With RPBE//rev-vdW-DF2, we obtain for N₂H₄* + Cl* -> NH₂NH* + HCl* on W (110) (remark: not checked against measurements) an energy change of the surface reaction, each species adsorbed on its own of 0.96 eV. With DFT (r2SCAN), we obtain for Cu→Al substitution (Cu in place of Al) at the Σ3 (112)[1-10] symmetric tilt GB in CsCl-structure IrAl (one solute atom per 0.88 nm²) (remark: not checked against measurements) a segregation energy at the most stable site, relative to a substitutional site in bulk IrAl (negative = favorable segregation) of -0.13 eV. With HISS + transition-state theory with r²SCAN prefactors, we obtain for missing oxygen atom in an amorphous InGaZnO₄ network quenched at 3 K/ps (168-atom sample no. 6) (remark: a learned potential made the glass; not checked against measurements) a lg(D / cm² s⁻¹) at 100 °C for q = +2 of -24.0, a lg(D / cm² s⁻¹) at 200 °C for q = +2 of -19.3, a lg(D / cm² s⁻¹) at 300 °C for q = +2 of -16.2 and a lg(D / cm² s⁻¹) at 400 °C for q = +2 of -14.1. With hybrid DFT (HSE06), we obtain for Te on O's site in monoclinic ZrO2 (P21/c) (on the O site with 4 Zr neighbours at a mean 2.21 Å, net spin 1 μB at charge +5 and 0 μB at charge +4, in a metastable form at charge +5) (remark: it has rearranged away from the named sites; one charge is never the lowest (negative U); an unsure charge correction) a transition level (4+/5+) above Ev of 0.85 eV and a transition level (4+/5+) below Ec of 4.44 eV. With RPBE//rev-vdW-DF2, we obtain for CH3C(C)(CH3)NH2 adsorbed on Ru(0001) (remark: the same calculation in rev-vdW-DF2 missed its lab check) a reaction energy to form it from the gases CH₄, NH₃ and H₂ of 3.74 eV. Calculations on Y-doped tetragonal (P42/nmc) HfO₂ with Y on 12.5% of cation sites and compensating vacancies on 3.12% of O sites (clamped to the polar phase's (111) plane at 0% biaxial strain, in its own lowest orientation, one quasi-random Hf28Y4O62 cell) with r²SCAN+rVV10 (remark: the tetragonal cell is distorted, and is tetragonal only on average) yield a volume per cation of 33.50 Å3 and a (σxx + σyy)/2 with z along the plane normal, tensile positive of 1.3 GPa. Calculations on a Ga atom (bonded to 4 O at 1.81 to 1.86 Å) in amorphous ternary oxide containing indium and gallium in a mole ratio of 1 to 5 (defect-free, quenched sample 1) with DFT (r2SCAN) (remark: such values missed their lab check; a learned potential made the glass) yield a quadrupole interaction constant C_Q of the ⁷¹Ga nucleus of -19.3 MHz and a quadrupole asymmetry parameter η of 0.17. Calculations on interstitial O in Ti2AlC (P63/mmc) (most stable site, O next to 3 Al and 2 Ti, O taken from O2 gas) with DFT (r2SCAN) (remark: not checked against measurements) yield a heat of solution without zero-point correction of -4.04 eV and a zero-point-corrected energy of solution ΔE_sol of -4.02 eV. With DFT (r2SCAN), we obtain for Al-site Hg (Hg_Al) in sapphire (Al₂O₃) (charge -1) an average Bader charge of 3 O atoms 2.1 Å from the defect center of -1.51 e, an average Bader charge of 3 O atoms 2.5 Å from the defect center of -1.62 e, an average Bader charge of 3 Al atoms 2.9 Å from the defect center of 2.51 e, an average Bader charge of 3 O atoms 3.0 Å from the defect center of -1.67 e, a Bader charge of one Al atom 3.0 Å from the defect center of 2.52 e and an average Bader charge of 2 Al atoms 3.1 Å from the defect center of 2.51 e. Calculations on the gas-phase oxidative addition Rh(C2H4)Cp + H2O → RhH(C2H4)Cp(OH) with PW6B95-D3(BJ)//ωB97X-D3(BJ) (remark: the same calculation in ωB97M-V missed its lab check on activation energies) yield an activation enthalpy at 298 K relative to the separated reactants on the singlet surface of 37.2 kJ mol⁻¹. Calculations on an ordered monolayer of the carboxylic acid C7H5F9O2 (R-COOH → RCOO* + ½ H2, R = 1H,1H,2H,2H-perfluorohexyl) on clean copper (111) surface (3.04 molecules per nm², 1 per cell) with BEEF-vdW on rev-vdW-DF2 geometries (remark: this kind of calculation missed its lab check; such changes were mostly too negative) yield a work function shift ΔΦ on coating of 0.19 eV. Calculations on a nitrogen–boron divacancy (V_N–V_B) in h-BN (P6₃/mmc, No. 194) (at the measured lattice, charge -1, spin 1/2, about C2v symmetry, nucleus: B with 3 N at 1.44 to 1.47 Å, 3.81 Å from the atom with the most spin, mean of 2 alike) with r²SCAN on HSE06 geometries yield an e²qQ/h for ¹¹B of 3.68 MHz and an atomic spin population (Voronoi partitioning) of 0.004 electrons.